crystal  symmetry  theory  result
Mn2Rh3In  Cmmm  r2SCAN + spin-orbit coupling  magnetic anisotropy constant 0.14 MJ/m³; magnetic anisotropy energy 0.039 meV per magnetic atom
V5Ni4Pd  P4/mmm  r2SCAN + spin-orbit coupling  magnetic anisotropy constant 0.062 MJ/m³; magnetic anisotropy energy 0.0095 meV per magnetic atom
Co2FeAl  P4/mmm  r2SCAN + spin-orbit coupling  magnetic anisotropy constant -0.19 MJ/m³; magnetic anisotropy energy -0.018 meV per magnetic atom
Ni7Pd  P-6m2  r2SCAN + spin-orbit coupling  magnetic anisotropy constant -1.89 MJ/m³; magnetic anisotropy energy -0.15 meV per magnetic atom
K2CuCrS4  Fddd  r2SCAN + spin-orbit coupling  magnetic anisotropy constant 0.0037 MJ/m³; magnetic anisotropy energy 0.0043 meV per magnetic atom
FeRh3  I4/mmm  r2SCAN + spin-orbit coupling  magnetic anisotropy constant 0.39 MJ/m³; magnetic anisotropy energy 0.13 meV per magnetic atom
NbNi3Pt4  I4/mmm  r2SCAN + spin-orbit coupling  magnetic anisotropy constant 0.73 MJ/m³; magnetic anisotropy energy 0.25 meV per magnetic atom
YTiCo2  P4/mmm  r2SCAN + spin-orbit coupling  magnetic anisotropy constant -0.52 MJ/m³; magnetic anisotropy energy -0.10 meV per magnetic atom
Ni2Rh3Pt  C2/m  r2SCAN + spin-orbit coupling  magnetic anisotropy constant 2.30 MJ/m³; magnetic anisotropy energy 0.23 meV per magnetic atom; magnetic anisotropy field 9.2 T; magnetic hardness parameter 2.72; bound on the energy product 78 kJ/m³
Ni6SbSe2  I4mm  r2SCAN + spin-orbit coupling  magnetic anisotropy constant -0.028 MJ/m³; magnetic anisotropy energy -0.011 meV per magnetic atom
Ti5FeIr4  P4/mmm  r2SCAN + spin-orbit coupling  magnetic anisotropy constant 0.45 MJ/m³; magnetic anisotropy energy 0.41 meV per magnetic atom
WMn4Al3  P4/mmm  r2SCAN + spin-orbit coupling  magnetic anisotropy constant -0.31 MJ/m³; magnetic anisotropy energy -0.10 meV per magnetic atom
Ti2MnIr2AuGa2  Pmm2  r2SCAN + spin-orbit coupling  magnetic anisotropy constant 0.19 MJ/m³; magnetic anisotropy energy 0.14 meV per magnetic atom
NiPd6Pt2  C2/m  r2SCAN + spin-orbit coupling  magnetic anisotropy constant 2.21 MJ/m³; magnetic anisotropy energy 1.8 meV per magnetic atom; magnetic anisotropy field 18 T; magnetic hardness parameter 5.53; bound on the energy product 18 kJ/m³; spin magnetisation 0.30 T
Sc2Hf3Fe2  C2/m  r2SCAN + spin-orbit coupling  magnetic anisotropy constant 0.76 MJ/m³; magnetic anisotropy energy 0.32 meV per magnetic atom
V6PtGa5  Immm  r2SCAN + spin-orbit coupling  magnetic anisotropy constant 0.092 MJ/m³; magnetic anisotropy energy 0.016 meV per magnetic atom